DFT results

With rev-vdW-DF2//r²SCAN+rVV10, we obtain for the reaction [C3H4F3S]* + Hf(NMe2)4 → NMe2* + [C3H4F3S]Hf(NMe2)3 (Hf(NMe2)4 = tetrakis(dimethylamido)hafnium) at a full inhibitor layer of CF3C2H4SH (bound by CF3C2H4SH → C3H4SF3* + ½ H2; 6.1 per nm²) on bare W(110) (1.48 nm² cell) (remark: not checked against measurements; an inhibitor lifts off the surface, over an unknown barrier; from a constrained structure, not a true saddle) an ETS relative to the separated reactants of 9.63 eV and a surface reaction barrier starting from the adsorbed state of 10.14 eV.
Calculations on the reaction O-H* + HfCl4 → O-HfCl3* + HCl at a full inhibitor layer of methanethiol (bound by MeSH + OH* → CH3S* + H2O; 3.3 per nm²), less one molecule per cell, on a-HfO₂ with a surface OH coverage of 6.7 per nm² (supercell area of 1.19 nm²) with r²SCAN+rVV10 (remark: not checked against measurements; from a constrained structure, not a true saddle; one patch of a glass that a learned potential made) yield an ETS relative to the separated reactants of -0.63 eV and a shift of the transition-state energy by the inhibitor, inhibited less uninhibited surface, each at its best site of 1.02 eV.
Calculations on the reaction [C8H17S]* + Ru(tmm)(CO)3 → [C8H17S]Ru(tmm)(CO)2* + CO (Ru(tmm)(CO)3 = tricarbonyl(trimethylenemethane)ruthenium) at a full inhibitor layer of 1-octanethiol (bound by OctSH → C8H17S* + ½ H2; 5.7 per nm²) on Ru(0001) (clean surface) (supercell area of 1.57 nm²) with optB88-vdW//r²SCAN+rVV10 (remark: not checked against measurements; from a constrained structure, not a true saddle) yield an ETS relative to the separated reactants of 3.52 eV and a surface reaction barrier starting from the adsorbed state of 3.94 eV.
Calculations on the reaction [C6H6N]* + AlCl3 → Cl* + [C6H6N]AlCl2 at a full inhibitor layer of aniline (bound by aniline → C6H6N* + ½ H2; 5.4 per nm²), less one molecule per cell, on Cu(111) (clean surface) (supercell area of 1.48 nm²) with r²SCAN+rVV10 (remark: not checked against measurements; a lower path may exist) yield an ETS relative to the separated reactants of 0.07 eV and a surface reaction barrier starting from the adsorbed state of 1.04 eV.